Simulation summary

InGa₃Sb₄ (P4̄3m, #215) was studied in DFT (r2SCAN), where its energy of mixing from GaSb and InSb in the F-43m structure equals 15.11 meV/atom.

Within r2SCANh, In3GaSb4 (P-43m) (remark: doubtful: it includes the strain energy of another functional's geometry) is found to have an energy of mixing from GaSb and InSb in the F-43m structure of 11.85 meV/atom.